DFT results

We ran HSE06 hybrid DFT on NaSbSe2 in Fd-3m and found that its calculated band gap is 1.51 eV. As measured, NaSbSe2 (Fm-3m) has a band gap of 1.3 eV (298 K, approximate). We ran r²SCAN+rVV10 on AsCl5 in P-43m and found that its average volume per atom is 31.3 Å³/atom. We ran r2SCAN meta-GGA on Th₁₃Co₈Au₆Pb₁₃ intermetallic in No. 146 and found that its max. atomic moment is 1.80 μ_B and its min(E_non-FM) − EFM is -2 meV per magnetic atom. When the lithium gold carbide Li₃AuC₄ in No. 12 is calculated with r2SCAN meta-GGA, the optical dielectric constant calculated with r2SCAN is 3.93. We ran r²SCANh on MgZnGe2P4 in I-4 and found that its calculated Eg (direct) is 2.15 eV, its density is 3.57 g/cm³ and its signed distance to the hull of all other phases (positive above) is 16 meV/atom. When the lanthanum magnesium manganese oxide La₂MgMnO₆ in No. 225 is calculated with r²SCAN+U, the total magnetic moment per atom is 0.00 μ_B/atom. When Pr₂O₂Te in No. 139 is calculated with r²SCAN+rVV10, the formation energy from the elements is -3.18 eV per atom. When the scandium technetium carbide ScTc₃C in No. 221 is calculated with r2SCAN meta-GGA, the density is 8.30 g/cm³, the signed distance to the hull of all other phases (positive above) is 212 meV/atom, the cohesive energy is 6.20 eV per atom and the electronic density of states at the Fermi level N(EF) is 0.62 per eV per atom.